Calculated properties

formula  case  functional  remark  +1/0 CTL relative to the Al0.25Ga0.75N VBM [eV]
oxygen vacancy near the interface of (0001)-oriented Al0.25Ga0.75N with Al2O3  depth 0.8 Å in a-Al2O3 from interface 1 with the Ga face (0001) of Al0.25Ga0.75N  HSE06  one site in one model; a metastable level; this method missed its lab check  2.32
interstitial H near the interface of Si3N4 on the polar faces of Al0.25Ga0.75N  1.4 Å into the amorphous Si3N4 from interface 1, the metal face, (0001), of Al0.25Ga0.75N against Si3N4, bonded to 1 N at charge +1, bonded to 1 Si at charge -1  r2SCAN  one site in one model; one charge is only metastable; the H stays a proton, with its electrons on the stack's own atoms; the same calculation in HSE06 missed its lab check  3.31